orthorhombic Mo3WSe8 [Imm2] was studied in GFN1-xTB (tight binding) (remark: doubtful), where its hole effective mass m_h* harmonically averaged over directions equals 1.311 m_e.
Within PBE+D3(BJ), trigonal ZnMgAsF [P3m1] is found to have a hole effective mass m_h* harmonically averaged over directions of 0.644 m_e.